Simulation summary

r2SCAN gives La2AgAu [Pmn21] an absorption cross section per particle volume (C_abs/V) for a small sphere immersed in water, 400 to 700 nm of 27 μm²/μm³ and an absorption cross section per particle volume (C_abs/V) for a small sphere immersed in water, 700 to 1350 nm of 5.2 μm²/μm³.